Computed values

Formula; Space group; Case; Method; Result
Gd-Hg-In compound GdHg₂In₅; I4/mmm, tetragonal; -; r²SCAN; "calculated density 9.35 g/cm³; energy relative to the most stable decomposition products 67 meV/atom; cohesion energy 2.33 eV atom⁻¹; density of states at the Fermi energy 0.45 per eV per atom"
BPS₃; P2₁3, cubic; start: r²SCAN; G0W0@r²SCAN; "smallest vertical quasi-particle gap at the G₀W₀ level with an r²SCAN reference 4.33 eV; minimum direct gap minus fundamental gap from G0W0 on top of r2SCAN 0.04 eV"